| Formula | Symmetry | Functional | Remark | Result |
|---|---|---|---|---|
| hexagonal LaNi2Zn3 (10-10) | P6/mmm, No. 191 | RPBE | - | adsorption energy of intact N2 (RPBE) -0.33 eV |
| Tm6Ni13Zn3 | R-3m | r2SCAN | 4f moments left out | magnetic moment per atom 0.0 μ_B/atom |